According to r²SCAN+rVV10, the reaction O-AlMeCl* + N2O → O-AlCl(OMe)* + N2 (oxidant's insertion; following O-H* + AlMe2Cl → O-AlMeCl* + CH4; the grafted Al is bonded to one O and one OH of the surface) on α-cristobalite SiO$_2$(101) at a hydroxyl coverage of 4.9 nm⁻² (one OH per silanol Si) (cell area 1.63 nm²) (remark: not checked against measurements) has an E$_a$ (from the adsorbed state) of 1.73 eV, an energy of the transition state with respect to the infinitely separated reactants of 1.42 eV, a reverse energy barrier from the product state before desorption of 4.92 eV and an overall energy barrier including desorption (largest rise from any state to a subsequent one) of 1.73 eV.